Simulation summary

formula  space group  case  method  remark  energy of formation [eV]
TaWMo2N4  C2  neutral W-on-Mo antisite (site 1 of 2), 24-atom cell, from the pure elements  HSE06  doubtful: it includes the strain energy of another functional's geometry  0.46
HfZrTaS6  P312  neutral Hf interstitial, 27-atom cell, from the pure elements  r2SCAN  doubtful: it includes the strain energy of another functional's geometry  -1.92